Al2CS (I-42d)
functional: the Bethe-Salpeter equation for an X-ray absorption spectrum (on r²SCAN's bands)
X-ray absorption cross section at the first maximum of the carbon K edge from the Bethe–Salpeter equation: 2.90 Mb